1. tetragonal Sr$_{5}$Sb$_{2}$OS (space group No. 123): r²SCAN+rVV10 cell volume per atom 30.3 Å3/atom
2. monoclinic InTaOI$_{4}$ (space group No. 5): r²SCAN+rVV10 cell volume per atom 31.5 Å3/atom
3. monoclinic SnBS$_{3}$ (space group No. 14): r²SCAN+rVV10 cell volume per atom 20.9 Å3/atom
4. Cs2Rb3ReO6 (space group C2/m): DFT-r2SCAN cell volume per atom 19.9 Å3/atom
5. monoclinic Y$_{6}$SnAs$_{2}$Te$_{3}$ (space group No. 12): r²SCAN+rVV10 cell volume per atom 27.7 Å3/atom
6. CeNi2As2 (space group I4/mmm): DFT-r2SCAN cell volume per atom 16.7 Å3/atom
7. trigonal Cs$_{2}$NaFeH$_{6}$ (space group No. 164): DFT-r2SCAN cell volume per atom 18.6 Å3/atom
8. orthorhombic WFe$_{2}$P$_{12}$ (space group No. 60): DFT-r2SCAN cell volume per atom 14.4 Å3/atom